Formula, System, Functional, Remark, Result
a Ga vacancy near the interface of SiO2 on the polar faces of GaN, "1.2 Å into the GaN from interface 2, the N face, (000-1), of GaN against SiO2, at a site bonded to 4 N", HSE06 hybrid DFT, one site in one model; includes a wider rearrangement of the stack; not converged with the cell's size; this method missed its lab check; includes rebonding, "defect level above the GaN VBM for a change of charge from +2 to +1 with atoms frozen in the initial-state geometry 2.83 eV; reorganization energy in the final charge state, q = +2 → +1 1.37 eV; defect level above the GaN VBM for a change of charge from +1 to +2 with atoms frozen in the initial-state geometry 0.26 eV; reorganization energy in the final charge state, q = +1 → +2 1.21 eV; mass-weighted displacement ΔQ between charge states +2 and +1 10.5 amu^½ Å"
indium(III) phosphide, "silicon-for-indium substitution neighboring a nitrogen-for-phosphorus substitution, charge +1, C3v symmetry, local vibrational mode: the 6th highest of 6, 2-fold degenerate, in a phonon gap", r2SCAN meta-GGA, "its lab check passed, but had no case like this", ²⁸Si→³⁰Si isotope shift of the harmonic frequency for the defect's Si atom -2.0 cm-1; harmonic ¹⁴N → ¹⁵N isotope shift for the defect N atom -0.8 cm-1